compound & system & method & remark & magnetic moment of the Ru solute [μ_B] \\
\hline
Ru at the Σ7(321)[$\bar{1}$11] symmetric tilt GB in fcc Cu & dopant on Cu site, 4.18 dopant atoms/nm² & PBEsol & the functionals differ on the solute's moment & 0.00 \\